First-principles data

the gas-phase dissociative electron attachment e⁻ + SnCl2(NEt2) → SnCl2⁻ + NEt2; PBE0-D3(BJ)//ωB97X-D3(BJ) (remark: not checked against measurements); reaction threshold energy from thermochemistry at 0 K: -0.55 eV